First-principles data

We ran PBEsol on substitutional Se on the Te site (Se_Te) (site 2 of 6) in a sheet of Bi5SbS3Te6 (sublattice concentration 1/12) (remark: doubtful) and found that its electron affinity is 4.48 eV.
We ran PBEsol+D3(BJ) on the Mg2AgAlS4(100) surface (I-42m) (14.2 Å thick film) and found that its electron affinity is 4.53 eV.